crystal & symmetry & case & theory & result \\
\hline
Al$_6$As$_2$PSb$_3$ & P31m & - & SCAN & hole effective mass (harmonic mean over directions) 0.261 m_0 \\
Ca2N & - & (11-20) film, about 9 Å thick, with Ba for the outermost Ca & r2SCAN & density of states within about 0.2 eV of the Fermi energy 0.334 states/eV per atom \\